compound; case; theory; remark; result
gaseous CoI(CO)4; -; PBE0-D3(BJ); -; "Co-I distance (centre to ligand) 2.583 Å; shortest Co-C distance (centre to ligand) 1.750 Å; longest Co-C distance (centre to ligand) 1.805 Å; intrinsic atomic orbital charge on the central Co 0.64 e; Bader charge on the central Co 0.62 e"
gaseous CoI⁻; quartet, anion of: cobalt monoiodide; ωB97X-D3(BJ); a ground state's spin is unsure; Co-I distance 2.568 Å
gaseous CoI(CO)⁺; quartet, cation of: carbonyliodocobalt; ωB97X-D3(BJ); a ground state's spin is unsure; "Co-I distance 2.387 Å; Co-C distance 2.026 Å; C-Co-I angle 179 degrees"